Calculated properties

| Crystal | Symmetry | Functional | Result |
|---|---|---|---|
| Ta3V8Ir | R3m | r²SCAN | average Bader volume of Ta 17.2 Å³; average Bader volume of V 12.4 Å³; average Bader volume of Ir 23.6 Å³ |
| BaRhAuBi2 | P21/m | r²SCAN+rVV10 | maximum ρλ over the transport axes 35.6 ×10⁻¹⁶ Ω m² |
| monoclinic RbPb₂MoF₈ | No. 10 | r²SCAN+U | principal EFG component Vzz at the Mo site -3.84 ×10²¹ V/m²; electric field gradient asymmetry η at the molybdenum nucleus 0.69; magnitude of the Mo quadrupole coupling constant 2.04 MHz; Mo NQR frequency ν_NQR (highest line) 0.569 MHz |
| orthorhombic Mg₂AgSn₂ | No. 65 | r²SCAN | ωp 7.65 eV; vF,rms 11.4 ×10⁵ m/s; product of electrical resistivity ρ and carrier mean free path λ 10.2 ×10⁻¹⁶ Ω m²; minimum unscreened plasma frequency 6.76 eV; maximum plasma frequency 8.07 eV; resistivity–mean free path product along the best axis 9.17 ×10⁻¹⁶ Ω m² |